1. clean p(2×2)-reconstructed Ge(100) surface with asymmetric dimers, reaction PCl3 → PCl2* + Cl*, 1.28 nm² surface unit cell: r2SCAN+rVV10 (remark: this method missed its lab check on barriers; a lower path may exist) activation barrier relative to the adsorbed state 0.38 eV, ΔETS (vs. separated reactants) -0.57 eV